Calculated properties

Co₃Cu₅ [#166] | DFT (PBEsol) (remark: the magnetic order is undecided) | maximum atomic magnetic moment μ_max: 1.68 μ_B | magnetization: 0.00 T | magnitude of the spin polarisation of the Fermi-level density of states: 0.00 % | E(lowest non-FM order) − E(FM): -1 meV per magnetic atom
LiMnRhO₄ [#91] | hybrid DFT (HSE06) | maximum atomic magnetic moment μ_max: 2.65 μ_B | magnetization: 0.00 T | E(lowest non-FM order) − E(FM): -5 meV per magnetic atom
MgZrCo₄ [#216] | DFT (PBEsol) | maximum atomic magnetic moment μ_max: 0.92 μ_B | magnetization: 0.48 T | magnitude of the spin polarisation of the Fermi-level density of states: 47 % | E(lowest non-FM order) − E(FM): 11 meV per magnetic atom
Mg₂InO₄ [#11] | DFT (r2SCAN) | maximum atomic magnetic moment μ_max: 0.58 μ_B | magnetization: 0.00 T | E(lowest non-FM order) − E(FM): -13 meV per magnetic atom
Gd₃Nb₄O₃ [#8] | DFT (r2SCAN) (remark: the magnetic order is undecided) | maximum atomic magnetic moment μ_max: 7.65 μ_B | magnetization: 0.40 T | magnitude of the spin polarisation of the Fermi-level density of states: 3 % | E(lowest non-FM order) − E(FM): -5 meV per magnetic atom
Ni₃WO₆ [#146] | r2SCAN+U | maximum atomic magnetic moment μ_max: 1.68 μ_B | magnetization: 0.00 T | E(lowest non-FM order) − E(FM): -7 meV per magnetic atom
K₄CaTi₄Te₉ [#156] | DFT (r2SCAN) | maximum atomic magnetic moment μ_max: 1.07 μ_B | magnetization: 0.05 T | magnitude of the spin polarisation of the Fermi-level density of states: 38 % | E(lowest non-FM order) − E(FM): -4 meV per magnetic atom
Y₂Tc₂O₇ [#227] | DFT (r2SCAN) | maximum atomic magnetic moment μ_max: 1.70 μ_B | magnetization: 0.00 T | E(lowest non-FM order) − E(FM): -49 meV per magnetic atom